r²SCAN+U run on monoclinic LiVO2 in C2/m, #12, temperature: 300 finished: 4-phonon to total scattering rate ratio τ_4ph⁻¹/τ_tot⁻¹ for heat-carrying modes (phonon BTE, r2SCAN+U, 300 K) = 10.4 %, phonon mean free path at 50% cumulative lattice thermal conductivity at 300 K (BTE, r2SCAN+U) = 10.7 nm
r2SCAN meta-GGA run on rhombohedral Sr5Sm2Rh in R-3m, #166 finished: atomic volume = 45.9 Å3/atom
r²SCAN+rVV10 run on monoclinic Ta3SeS8(10-1) in P21/m, #11 (remark: perhaps lowered by a distortion) finished: surface energy = 0.25 J/m^2
anisotropic Eliashberg theory in r²SCAN run on tetragonal Nb4CoSi in P4/mcc, #124, spin-orbit: if heavy finished: anisotropic Migdal–Eliashberg critical temperature T_c (r²SCAN, SOC-corrected where applicable) = 6.7 K
r2SCAN meta-GGA run on garnet Li3La3Te2O12, temperature: 300 finished: four-phonon contribution to the total scattering rate of heat-carrying phonons at 300 K (BTE, r2SCAN) = 2.8 %, Λ at κ_cum/κ_L = 0.5 (r2SCAN phonon BTE, 300 K) = 105.9 nm
r²SCAN+rVV10 run on SnSe in R-3m finished: crystallographic density D_x = 5.65 g/cc, E_coh = 3.50 eV per atom [expt.: SnSe (Pnma): density 6.13 g/cm³, cohesive energy 3.21 eV per atom (heats of formation)]
r2SCAN meta-GGA run on rhombohedral ScHf3C4 in R-3m, #166 finished: atomic volume = 12.6 Å3/atom
HSE06 hybrid DFT run on In3Ga4Sb3Te6 in F222 finished: atomic volume = 33.7 Å3/atom
r2SCAN meta-GGA run on SrPt2Ge2 in P21/c, (302) surface finished: surface energy = 0.90 J/m^2
r²SCAN+rVV10 run on rhombohedral PdSnS4 in R-3m, #166 finished: crystallographic density D_x = 4.66 g/cc, energy above the convex hull of competing phases = 61 meV per atom, E_coh = 3.74 eV per atom
r2SCAN meta-GGA run on Mg2VO3 in P-3m1 finished: calculated bandgap energy = 2.02 eV
GGA-PBEsol run on rhombohedral NbN(10-11) in R-3m, #166 finished: vacuum work function = 3.66 eV [expt.: NbN (phase not stated): work function 3.92 eV]